First-principles data

| Compound | Symmetry | Theory | E_f [eV/atom] |
|---|---|---|---|
| Y4P2Se2S | No. 111 | GGA-PBE | -1.28 |
| Cs2AgInCl6 double perovskite | Fm-3m | r²SCAN | -1.69 |